DFT results

| Crystal | Space group | System | Theory | Remark | Result |
|---|---|---|---|---|---|
| HfZrNi4 | F-43m | neutral Hf vacancy, 24-atom cell, from the pure elements | DFT-PBEsol | - | formation energy 0.96 eV |
| cubic Ag1 Au1 Mg2 | Fm-3m | - | DFT-r2SCAN | - | formation energy -0.43 eV/atom |
| orthorhombic Al1 N7 Sc6 | Immm | - | PET-OMat-S+D3(BJ) (machine-learned potential) | - | bulk modulus 210 GPa |
| orthorhombic Cd1 S3 Sn2 | Imm2 | - | mBEEF | doubtful: it includes the strain energy of another functional's geometry | formation energy -0.41 eV/atom |
| trigonal In2 Se1 Te1 | P-3m1 | freestanding sheet, N = 2 layers | r2SCAN+D3(BJ) | - | ionization potential 5.75 eV |
| Ti2NbAl3 | P-3m1 | (11-20) surface, 4.5 Å film | PBEsol+DMFT | - | largest lasting moment of a d shell in the paramagnet 0.404 μB; largest instantaneous moment of a d shell 1.763 μB; mass enhancement of the quasiparticles 1.286 |
| La2PbI2 | P-3m1 | Y substituting for La, 1 in 14 | HSE06+D3(BJ) | - | substitution energy 0.23 eV |
| orthorhombic Fe1 Nb2 Ta3 | Cmmm | neutral Ta(Nb), 24 atoms per supercell | DFT-HSE06 | doubtful | net spin moment of the cell 4.679 μB |
| monoclinic Au8 Pd3 | C2/m | Cd(Au) (site 3 of 4), 1 of 24 replaced | DFT-HSE06 | - | density of states within about 0.4 eV of the Fermi level 0.234 states/eV per atom |
| monoclinic Ag1 Au5 Ga6 Zn3 | C2/m | distant dopant pair | HSE12 | - | density of states within about 0.4 eV of the Fermi level 0.299 states/eV per atom |
| Mo2VSe5Te | Cm | sheet, 1 layer | DFT-r2SCAN | - | magnetic moment 0.11 μB/atom |
| orthorhombic O5 Sr2 Zn3(010) surface | Immm | 6.3 Å slab | DFT-PBEsol | - | theoretical smallest direct gap 1.278 eV |